Simulation summary

At the r2SCAN+rVV10 level, the reaction SiH3CH3(g) → SiH2CH3* + H* (dissociative adsorption; SiH2CH3 goes to the Sn atom and H to the Si atom) at the two atoms of one dimer (bare Si and bare Sn) on bare Si(001)-2×1 surface (2.36 nm² supercell) (remark: the saddle covers only part of the step) shows a TS distance between the Si and Sn atoms that become bonded of 3.36 Å, a TS distance between the H and Si atoms that become bonded of 1.55 Å, a TS bond length of the Si–H bond that is cleaved of 1.98 Å and a lower bound on the imaginary mode frequency at the first-order saddle point of 225 1/cm.